Formula & Symmetry & System & Functional & Remark & Calculated band gap [eV] \\
\hline
cesium selenate (Cs₂SeO₄) & Fmmm & - & LAK & doubtful: the gap is so narrow that the bands may be crossed or inverted & 0.1 \\
PrCo2Si2 & I4/mmm & - & HSEsol & - & 0.0 \\
ScLaC(010) & Pmmn & 4.6 Å thick film & DFT-HSE06 & - & 0.0 \\
Ga₂ZnSr & Cmcm & - & BEEF-vdW & - & 0.0 \\
Cu₃NiCo(110) & I4mm & 3.5 Å thick film & DFT-HSE06 & - & 0.0 \\
TiNbGe & P4/nmm & (101) surface, 9.7 Å film & HISS & - & 0.0 \\
NiCoB₂ & Amm2 & - & HSEsol & - & 0.0 \\
Hg₂CdSeTe₂ & Imm2 & - & DFT-HSE06 & - & 0.3 \\